compound, symmetry, functional, result
Sn2TiS3Se3, "R3, rhombohedral", r2SCAN+rVV10, volume 23.9 Å³ per atom
Sc2CS, "R-3m, rhombohedral", GGA-PBEsol, density 3.770 g/cm³; mean distance to the nearest neighbour 2.390 Å; lattice constant a 3.414 Å; lattice constant c 17.54 Å; mean distance from the C site to its 6 nearest neighbours 2.318 Å